DFT results

compound & symmetry & case & functional & remark & substitution energy [eV] \\
\hline
Ga4Se3S & P3m1 & Hg_Ga (site 1 of 4), substitution level 1/16 & PET-OMat-S+D3(BJ) (machine-learned potential) & - & 1.44 \\
Ge3Si3N8 & R3 & Al_Ge, substitution level 1/6 & MACE-MPA-0+D3(BJ) (machine-learned potential) & - & -1.87 \\
IrPtSi2 & P2_1/m & Sb_Si (6-fold site), substitution level 1/16 & SevenNet-0 (machine-learned potential) & - & 1.01 \\
W3GeSi5 & Cm & Ga substituting for Si (site 1 of 5), 1 in 15 & PET-OMat-S (machine-learned potential) & - & 0.58 \\
rocksalt LaAs & Fm-3m & Zr_La, substitution level 1/27 & PBE & doubtful: it includes the strain energy of another functional's geometry & 1.09 \\
SnGe7C4 & Cm & Al_Ge (site 1 of 7), substitution level 1/21 & PBEsol & - & -1.04 \\
InTe & - & Br substituting for Te in a sheet, 1 in 18 & r2SCAN & doubtful & 0.44 \\
W2MoN3 & P-6m2 & Sb substituting for W, 1 in 8 & MACE-MPA-0 (machine-learned potential) & - & 4.77 \\
In4As3P & P-43m & Ge_As, substitution level 1/12 & PBE & doubtful & 1.18 \\
GaAlGeO5 & Pc & Cd_Ga (6-fold site), substitution level 1/4 & PBE & - & 3.68 \\
HgReO3 & Pm-3m & In substituting for Re, 1 in 8 & AM05 & doubtful: it includes the strain energy of another functional's geometry & 0.62 \\
Ac2ZnPb & Fm-3m & Sr_Ac, substitution level 1/16 & r2SCAN & - & -0.13 \\
zincblende CdSe & - & I_Se, substitution level 1/16 & MACE-MPA-0 (machine-learned potential) & - & 0.52 \\
GeSSe & P3m1 & As substituting for Se, 1 in 9 & PET-MAD-S 1.6+D3(BJ) (machine-learned potential) & - & 1.58 \\
tetragonal Sr2NiWO6 & - & F_O (6-fold site), substitution level 1/18 & PBEsol & doubtful & -0.23 \\
GeSb2Te4 & R3m & Au_Ge, substitution level 1/4 & rev-vdW-DF2 & - & 0.49 \\
Sc3AlN & Pm-3m & Sb_Al, substitution level 1/7 & PBEsol & - & -0.82 \\
Si2CGe & P3m1 & B substituting for C (site 2 of 2), 1 in 8 & PBEsol & - & -1.09 \\
Sn2S3Se & P3m1 & Bi_Se, substitution level 1/4 & PBE+D3(BJ) & doubtful & 1.25 \\
Ti2HfCN2 & Imm2 & Mo_Ti (site 2 of 2), substitution level 1/10 & PET-OMat-S (machine-learned potential) & - & 2.37 \\
CuIn2Al3O8 & P1 & Hg_In (site 2 of 2), substitution level 1/4 & RPBE & doubtful: it includes the strain energy of another functional's geometry & 2.04 \\
Sc5GaN6 & C2/m & Cd_Sc (site 1 of 3), substitution level 1/10 & PBEsol & - & 6.49 \\
AgInTe2 & R3m & Mg_Ag, substitution level 1/7 & PBE & - & -1.19 \\
hexagonal CdS & - & Sb_S, substitution level 1/18 & MACE-MPA-0 (machine-learned potential) & - & 1.94 \\
GaAlAs2 & P1 & Sn substituting for Ga (site 1 of 3), 1 in 6 & LDA & doubtful & 1.24 \\
MoSeTe & P-6m2 & Bi substituting for Se, 1 in 8 & LDA & doubtful: it includes the strain energy of another functional's geometry & 1.90 \\
InGaAsSb & R3m & S_Sb, substitution level 1/7 & PET-OMat-S (machine-learned potential) & - & -1.11 \\
HfTi3N4 & Cmmm & Zr_Ti (site 1 of 2), substitution level 1/12 & PET-OMat-S (machine-learned potential) & - & 0.10 \\
MgSiO3 & Imm2 & Al_Si (site 1 of 2), substitution level 1/6 & PBEsol & doubtful: it includes the strain energy of another functional's geometry & 1.42 \\
CdSbS2Br & C2/m & Na_Cd (next to 4 Br and 2 S), substitution level 1/6 & PBEsol & - & -0.04 \\
BaMg14Ga & Amm2 & Li_Mg (site 1 of 7), substitution level 1/28 & LDA & - & -0.16 \\
Hf3TiSe8 & P2/m & As substituting for Se (site 3 of 4), 1 in 16 & optB88-vdW & - & 1.89 \\